DFT results

Within DFT-r2SCAN, AuCsF₆ (R3̄m, rhombohedral) is found to have a density of 4.91 g/cm³, an energy above competing phases of 10 meV/atom and a cohesive energy of 2.84 eV/atom. HgFe12O13Cl12 (Pm) was studied in r2SCAN+U+rVV10, where its density equals 3.04 g/cm³ and its energy above competing phases equals 48 meV/atom. LiClO₃ (R3̄, rhombohedral) was studied in rev-vdW-DF2, where its volume equals 11.8 Å³ per atom. Within VASP (PBEsol), 750 °C-grown Ge with 10^20.5/cm³ Ga doping is found to have a log10 of the holes per cm³ of 20.50. Within DFT-PBE, Pt₂Si(100) surface (Fm3̄m, cubic) is found to have a work function of 4.98 eV. Experiment gives Pt2Si (I4/mmm) a work function of 5.6 eV. Within DFT-r2SCAN, Ni₅Sb₂ (C2/m, monoclinic) is found to have a net magnetic moment of 0.00 μB per atom. Bi₅SbO₁₆P₂ (P2, monoclinic) was studied in DFT-HSE06, where its computed least direct gap equals 2.40 eV. RhBa (Cmcm, orthorhombic) was studied in DFT-r2SCAN, where its volume equals 30.5 Å³ per atom.